According to GGA-PBEsol, a neutral Ba monovacancy in BaLiOH [P4/nmm, No. 129] (32 atoms/cell) (remark: doubtful: the moment doesn't fit the electron count, so bands are partly filled on this k-mesh) has a net spin moment of the cell of 1.414 μB and a largest spin moment on one atom of 0.170 μB.
According to DFT-LDA, Cu-site Rh in SnZnCu2Se4 [I-42m, No. 121] (1 out of 8) (remark: doubtful: the moment doesn't fit the electron count, so bands are partly filled on this k-mesh) has a net spin moment of the cell of 0.948 μB and a largest spin moment on one atom of 0.504 μB.
At the TM level, Si-site B in AlAgSiO4 [I-4, No. 82] (1 out of 5) shows a net spin moment of the cell of 1 μB and a largest spin moment on one atom of 0.134 μB.
According to r²SCAN+D3(BJ)-ATM, P-site Si in RuSrP2O8 [C2/m, No. 12] (1 out of 6) has a net spin moment of the cell of 7 μB and a largest spin moment on one atom of 1.425 μB.